First-principles data

PBEsol+DMFT run on Sr₄Hf₃TiO₁₁ (space group Pm) finished: largest paramagnetic-state d-shell local moment at long times = 0.310 Bohr magnetons, max. instantaneous d moment = 1.267 Bohr magnetons, effective mass enhancement = 1.304
PBEsol+DMFT run on Fe₆GaGe (space group P6̄m2) finished: largest paramagnetic-state d-shell local moment at long times = 1.638 Bohr magnetons, max. instantaneous d moment = 2.268 Bohr magnetons, effective mass enhancement = 4.249
PBEsol+DMFT run on Co₃Ni₃Al₅Ge (space group Cmm2), lattice parameters set to Co₃Ru₃Al₅Ge values finished: largest paramagnetic-state d-shell local moment at long times = 0.375 Bohr magnetons, max. instantaneous d moment = 1.379 Bohr magnetons, effective mass enhancement = 1.589
PBEsol+DMFT run on RhNiP (space group P4/nmm) finished: largest paramagnetic-state d-shell local moment at long times = 0.018 Bohr magnetons, max. instantaneous d moment = 1.186 Bohr magnetons, effective mass enhancement = 1.143
PBEsol+DMFT run on TaNbN2 (space group Pmma) finished: largest paramagnetic-state d-shell local moment at long times = 0.000 Bohr magnetons, max. instantaneous d moment = 1.565 Bohr magnetons, effective mass enhancement = 1.040
PBEsol+DMFT run on Mn₃Cu (space group Pmmn) finished: largest paramagnetic-state d-shell local moment at long times = 1.059 Bohr magnetons, max. instantaneous d moment = 2.329 Bohr magnetons, effective mass enhancement = 2.193
PBEsol+DMFT run on Ba₂MnWO₆ (barium manganese tungstate) (space group Fm3̄m), pressure: 10 GPa finished: largest paramagnetic-state d-shell local moment at long times = 4.758 Bohr magnetons, max. instantaneous d moment = 4.783 Bohr magnetons
PBEsol+DMFT run on NbWAl₁₀ (space group P312) finished: largest paramagnetic-state d-shell local moment at long times = 0.173 Bohr magnetons, max. instantaneous d moment = 1.752 Bohr magnetons, effective mass enhancement = 1.042
PBEsol+DMFT run on Co2PdSe4 (space group P-1), C2/m order finished: largest paramagnetic-state d-shell local moment at long times = 0.146 Bohr magnetons, max. instantaneous d moment = 1.378 Bohr magnetons, effective mass enhancement = 1.226
PBEsol+DMFT run on TiCo₂Sn (space group P4/mmm) finished: largest paramagnetic-state d-shell local moment at long times = 0.450 Bohr magnetons, max. instantaneous d moment = 1.601 Bohr magnetons, effective mass enhancement = 1.748
PBEsol+DMFT run on L10 CoPt (space group P4/mmm), -0.75% biaxial strain in the (001) plane finished: largest paramagnetic-state d-shell local moment at long times = 1.200 Bohr magnetons, max. instantaneous d moment = 1.772 Bohr magnetons, effective mass enhancement = 2.682
PBEsol+DMFT run on Ru4Ni2Pd3 (space group Immm) finished: largest paramagnetic-state d-shell local moment at long times = 0.227 Bohr magnetons, max. instantaneous d moment = 1.611 Bohr magnetons, effective mass enhancement = 1.409